When magnesium in fcc copper at the (111)/(-1-15)[1-10] asymmetric tilt boundary (Σ = 9) (substitutional at a Cu site 1.0 Å from the GB plane, one solute per 1.00 nm²) is calculated with r2SCAN (remark: this method missed its lab check), the segregation energy ΔE_seg from a bulk Cu substitutional site (negative if bound) is -0.36 eV.